DFT results

| formula | symmetry | method | volume [Å³ per atom] |
|---|---|---|---|
| VMoS5 | I4mm | PET-OMat-S (machine-learned potential) | 30.6 |
| Au₆CdLi | P4/mmm, #123 | DFT-PBEsol | 16.7 |